Simulation summary

crystal, case, theory, remark, result
In-doped Σ19(331)[1-10] symmetric tilt GB of fcc Cu, "energetically preferred site, 1.11 nm² of boundary area per solute atom", r2SCAN, -, shortest In-Cu distance from the solute 2.47 Å; Bader charge of the In solute 0.46 e; Voronoi volume of the In solute 14.3 Å³
interfacial In at coincident Cu(111)/Ti(0001), "most stable solute site, one solute atom every 0.66 nm², 4:3 match of surface cells, rotated 30°, Ti strained -0.6% and -0.6% in-plane", r2SCAN, "an idealized interface, with no sites tried inside the Ti", shortest In-Cu distance from the solute 2.53 Å; shortest In-Ti distance from the solute 2.72 Å; Hirshfeld magnetic moment of the In solute 0.00 μB; Voronoi volume of the In solute 14.0 Å³